Simulation summary

Formula; Space group; Functional; Volume [Å³ per atom]
BBi; Cmme; r2SCAN+rVV10; 19.4
Li₄MnTe₃; P3̄m1; HSE06+D3; 22.8